At the r2SCAN + T-matrix level, a Ta interstitial in 3C-SiC (defect charge of +3) (remark: not checked against measurements; the defect's scattering is probably a little low; a weak resonance can come from the cell's size) shows a resonant frequency of phonon–defect scattering of 2.9 THz.

At the PBEsol (partly with r2SCAN force constants) + T-matrix level, a W interstitial in cubic C in No. 227 (charge-neutral) (remark: not checked against measurements; from a small supercell, whose images affect the defect strongly) shows a resonant frequency of phonon–defect scattering of 5.1 THz.

At the HSE06 (partly with r2SCAN force constants) + T-matrix level, a vacancy on the In sublattice of zincblende InP (defect charge of -3) (remark: not checked against measurements; the defect's scattering is probably a little low; a weak resonance can come from the cell's size; the change in the bonds probably reaches beyond the atoms calculated; from a small supercell, whose images affect the defect strongly; a lower structure may have been missed; this charge state may not be the stable one) shows a resonant frequency of phonon–defect scattering of 3.1 THz.

According to HSE06 (partly with r2SCAN force constants) + T-matrix, an O interstitial in cubic BN (charge-neutral) (remark: not checked against measurements; from a small supercell, whose images affect the defect strongly) has a resonant frequency of phonon–defect scattering of 8.0 THz.

At the PBEsol (partly with r2SCAN force constants) + T-matrix level, Re substituting for Al in wurtzite AlN (charge-neutral) (remark: not checked against measurements) shows a resonant frequency of phonon–defect scattering of 3.3 THz.

At the r2SCAN + T-matrix level, interstitial B in zinc-blende GaAs in F-43m (charge +1) (remark: not checked against measurements; the defect's scattering is probably a little low; a weak resonance can come from the cell's size) shows a resonant frequency of phonon–defect scattering of 3.7 THz.

According to r2SCAN + T-matrix, La on Zn's site in wurtzite ZnO in P63mc (charge +1) (remark: not checked against measurements; the defect's scattering is probably a little low; a weak resonance can come from the cell's size) has a resonant frequency of phonon–defect scattering of 1.6 THz.

At the r2SCAN + T-matrix level, W substituting for Al in zincblende AlP (q = +1, spin state 2S = 2) (remark: not checked against measurements; the defect's scattering is probably a little low; a weak resonance can come from the cell's size; leaves out scattering by the defect's spin or reorientation) shows a resonant frequency of phonon–defect scattering of 2.3 THz.

According to PBEsol (partly with r2SCAN force constants) + T-matrix, Ga on Al's site in α-Al2O3 in R-3c (charge -2, Ga relaxed off the site) (remark: not checked against measurements; the defect's scattering is probably a little low; a weak resonance can come from the cell's size) has a resonant frequency of phonon–defect scattering of 3.0 THz.

According to PBEsol (partly with r2SCAN force constants) + T-matrix, a Ni interstitial in zincblende Ge$_{0.5}$Si$_{0.5}$ (ordered model, charge q = 0) (remark: not checked against measurements; the real, disordered material conducts heat much less well; rough, as an atom is too loosely held to be harmonic) has a resonant frequency of phonon–defect scattering of 1.6 THz.

According to r2SCAN + T-matrix, Ta on Ga's site in α-Ga2O3 in R-3c (charge +2) (remark: not checked against measurements; the defect's scattering is probably a little low; a weak resonance can come from the cell's size) has a resonant frequency of phonon–defect scattering of 2.8 THz.

At the PBEsol (partly with r2SCAN force constants) + T-matrix level, a Si interstitial in B3 AlAs (defect charge of +2) (remark: not checked against measurements; the defect's scattering is probably a little low; a weak resonance can come from the cell's size) shows a resonant frequency of phonon–defect scattering of 1.7 THz.